Simulation summary

CaCu3Cr2Sb2O12 (Pn-3, cubic) by r²SCAN -> ⟨μ_spin(Cu)⟩ including induced moments 0.92 Bohr magnetons, ⟨μ_spin(Cr)⟩ including induced moments 2.88 Bohr magnetons
Ba2NiReO6 (Fm-3m, cubic) by r²SCAN -> ⟨μ_spin(Ni)⟩ including induced moments 1.99 Bohr magnetons, ⟨μ_spin(Re)⟩ including induced moments 0.99 Bohr magnetons
BaLaNiNbO6 (P1, triclinic) by r²SCAN+U -> ⟨μ_spin(Ni)⟩ including induced moments 2 Bohr magnetons
ZnNiPdO4 (Imma, orthorhombic) by r²SCAN+U -> ⟨μ_spin(Ni)⟩ including induced moments 2 Bohr magnetons
Rb2IrBr5Cl (I4mm) by r²SCAN -> ⟨μ_spin(Ir)⟩ including induced moments 1 Bohr magnetons
PdPt2F9 (C2, monoclinic) by r²SCAN -> ⟨μ_spin(Pd)⟩ including induced moments 1 Bohr magnetons
LaMnF5 (C2/c, monoclinic) by r²SCAN+U -> ⟨μ_spin(Mn)⟩ including induced moments 5 Bohr magnetons
GdLuO3 (Pnma, orthorhombic) by r²SCAN -> ⟨μ_spin(Gd)⟩ including induced moments 7 Bohr magnetons
Ag3MnF8 (R-3) by r²SCAN -> ⟨μ_spin(Mn)⟩ including induced moments 1.99 Bohr magnetons
CuSnSbO6 (P42nm, tetragonal) by r²SCAN -> ⟨μ_spin(Cu)⟩ including induced moments 1.91 Bohr magnetons
OsBr2F2 (Cmmm, orthorhombic) by r²SCAN+rVV10 -> ⟨μ_spin(Os)⟩ including induced moments 2 Bohr magnetons
FeScTeO6 (P42nm, tetragonal) by r²SCAN+U -> ⟨μ_spin(Fe)⟩ including induced moments 5 Bohr magnetons
Mg4Mo2O9 (C2/c, monoclinic) by r²SCAN+U -> ⟨μ_spin(Mo)⟩ including induced moments 1 Bohr magnetons
EuAg4In8 (I4/mmm, tetragonal) by r²SCAN+U -> ⟨μ_spin(Eu)⟩ including induced moments 7.11 Bohr magnetons
Ag2TcF7 (C2/c, monoclinic) by r²SCAN -> ⟨μ_spin(Tc)⟩ including induced moments 2 Bohr magnetons
LaMnInS3 (P21/m, monoclinic) by r²SCAN -> ⟨μ_spin(Mn)⟩ including induced moments 4.82 Bohr magnetons